compound  symmetry  system  theory  remark  result
wurtzite zinc oxide  P63mc, no. 186  Pd_Zn, charge -1, spin 1/2, about Cs symmetry, nucleus: O with 3 Zn at 1.90 to 1.95 Å and 1 Pd at 2.11 Å, 2.11 Å from the atom with the most spin, mean of 2 alike  r2SCAN on HSE06 geometries  -  quadrupole coupling eQVzz/h of ¹⁷O 1.07 MHz; net spin on the atom (in its Voronoi cell) 0.058 electrons
ordered Hf0.5Zr0.5O2  Pc, no. 7  N_O–Si_Hf, polar orthorhombic phase, Hf and Zr in alternate (001) planes, charge 0, spin 1/2, on the O site with 2 Hf and 1 Zr at a mean 2.11 Å, about C1 symmetry, nucleus: O with 2 Zr at 2.01 to 2.15 Å and 1 Hf at 2.17 Å, 2.91 Å from the atom with the most spin  HSE  this charge is never the stable one; the sign means little, as η is near 1  quadrupole coupling eQVzz/h of ¹⁷O 1.72 MHz; field-gradient asymmetry η 0.96